Computed values

When the reaction AlH(EtCp)* → AlH* + (EtCp)* on Al/Ru-terminated RuAl(110) is calculated with harmonic transition-state theory on RPBE//rev-vdW-DF2, the log10(k$_{rev}$/s⁻¹) at 300 °C, per site at unit coverages is 9.3.

We ran ωB97X-D3(BJ) on the bimolecular gas-phase abstraction step F + SiH(CH$_3$)$_3$ → Si(CH$_3$)$_3$ + HF and found that its internuclear separation of the reacting Si–H bond in the first reactant is 1.49 Å, its Mayer bond order of the reacting Si-H bond in the first reactant is 0.94 and its Hirshfeld partial charge on the Si atom of the first reactant is 0.36 e.